Simulation summary

r²SCAN+DMFT at 600 K run on monoclinic Ca₂TaMoO₆ [No. 14], double counting: following, bands: r2scan, kelvin: 600 finished: share of a single magnetic ion species in the poorer gap edge's states by dynamical mean field theory (DMFT) = 64 %
PBEsol+DMFT at 600 K run on orthorhombic BaFeF₄ [No. 36] finished: share of a single magnetic ion species in the poorer gap edge's states by dynamical mean field theory (DMFT) = 92 %